Simulation summary

- cadmium dichloride (CdCl2) (R-3m, No. 166): DFT-LDA (remark: without LO-TO splitting) top optical phonon 233 cm⁻¹